Simulation summary

BaLaThAu3Bi4 (space group Cc), temperature: 300, bands: hse06, carriers: holes, doping: 19; perturbation theory (r2SCAN); ε_∞ (AMSET input) 29.9
Ag2MgGeS4 (space group I-42m), temperature: 900, bands: hse06, carriers: holes, doping: 19; perturbation theory (r2SCAN); ε_∞ (AMSET input) 5.8
ordered Sn0.5Ge0.5Te (space group P63mc); perturbation theory (r2SCAN); ε_∞ (AMSET input) 17.4
Cu2ZnGeTe4 (space group Pc), temperature: 600, bands: hse06, carriers: holes, doping: 19; perturbation theory (r2SCAN); ε_∞ (AMSET input) 13.3